DFT results

evGW0@r2SCAN predicts that MgZnCdHgSe4 (space group I-4, no. 82) has a calculated smallest direct gap of 1.942 eV.

HSE predicts that magnesium pyrovanadate (space group C2/m, no. 12) (with the lattice vectors of Cd2V2O7) has a calculated smallest direct gap of 4.401 eV.